DFT results

According to r²SCAN, KGdSSe (space group R3m) has an elastic modulus C33 of 67.00 GPa, an elastic modulus C44 of 26.45 GPa, a maximum local spin moment of 6.770 μ_B, a polycrystalline Poisson's ratio ν (Hill average) of 0.225, an aggregate compressional wave velocity V_P of 4.112 km/s and a S-wave velocity of the polycrystalline material of 2.449 km/s.
According to GGA-PBEsol, CaAl2Sb2 (space group R-3m) has an electronic DOS in a window of about ±0.2 eV centered on the Fermi energy of 0.062 states/eV per atom.
According to r²SCAN, ordered Mg₀.₂₅Zn₀.₇₅S₀.₂₅Te₀.₇₅ (space group Amm2, orthorhombic) (-1% uniaxial strain along [100]) has a direction-averaged hole mass m_h (harmonic mean) of 0.304 m_e, a strain energy per atom of 0.583 meV atom⁻¹ and a uniaxial tensile stress (negative in compression) of -0.633 GPa.
At the PBEsol+DMFT level, FePt₄PdAs (space group P4/mmm, tetragonal) (on the lattice of FePt4PdP) shows a largest local d moment surviving at long times in the paramagnet of 3.012 μ_B and a largest instantaneous d-shell magnetic moment of 3.126 μ_B.
At the HSE06+D3 level, C₈H₄N₂S₂ (space group P2₁/c, monoclinic) (at 1.5 GPa) shows a calculated minimum direct band gap of 3.760 eV and a direction-averaged hole mass m_h (harmonic mean) of 2.273 m_e.
According to GGA-PBEsol, Bi₂RuCoO₆ (space group C2/m, monoclinic) has a mass per unit volume of 9.578 g/cm3, an average distance from each atom to its closest neighbor of 1.984 Å, a cell length a of 5.634 Å, a lattice parameter b of 5.346 Å, a cell length c of 7.762 Å and a β (conventional cell) of 91.56 degrees.
At the HSE level, NaScS2 (space group P63/mmc) shows a calculated minimum direct band gap of 3.448 eV.
At the rev-vdW-DF2 level, HfZrTaS6 (space group P3m1) shows a heat of formation of -1.5 eV per atom.
At the r²SCAN level, Hf₃NbCN₃ (space group Amm2, orthorhombic) (remark: doubtful: two programs disagree under PBEsol) shows a polycrystalline Poisson's ratio ν (Hill average) of 0.238 and an aggregate compressional wave velocity V_P of 6.464 km/s.
At the HSE level, Sc₂CoNiO₆ (space group P2₁/c, monoclinic) shows a calculated electronic band gap of 1.6 eV.
At the rVV10 level, C6H3I2NSe3 (space group P-1) (+3% uniaxial strain along [010]) shows a volume per atom of 18 A^3/atom.
At the HSE12s level, CoPdNiSi₆ (space group P3m1, trigonal) shows an electronic DOS in a window of about ±0.2 eV centered on the Fermi energy of 0.133 states/eV per atom.
At the HSE level, NiWO₄ (nickel tungstate) (space group P2/c, monoclinic) (at 2 GPa) shows a net magnetic moment μ of 0.3 Bohr magnetons per atom.
According to r2SCAN+rVV10, Pt3SSe2Te3 (space group P3m1) has a cell length a of 3.870 Å, a cell length c of 15.78 Å, a mass per unit volume of 9.398 g/cm3 and an average distance from each atom to its closest neighbor of 2.582 Å.
At the PBEsol+DMFT level, Fe₄PtNi (space group Cmmm, orthorhombic) (+1.6% biaxial strain in the (001) plane, other dimensions held) shows a largest local d moment surviving at long times in the paramagnet of 2.110 μ_B and a largest instantaneous d-shell magnetic moment of 2.548 μ_B.
According to PET-OMAD-S (machine-learned potential), NiSe₂ (nickel diselenide) (space group C2/m, monoclinic) (+3.6% biaxial strain in the (001) plane, other dimensions held) has a strain energy per atom of 28.06 meV atom⁻¹ and an average of the two in-plane principal stresses (tension taken as positive) of 6.689 GPa.